Computed values

| compound | space group | case | method | result |
|---|---|---|---|---|
| Mg2SSe | R-3m | - | evGW0@r2SCAN | calculated lowest direct bandgap 4.469 eV |
| NaCuC2 | No. 123 | +1% uniaxial strain along [100], other dimensions held | PBEsol | calculated Eg 0.9 eV |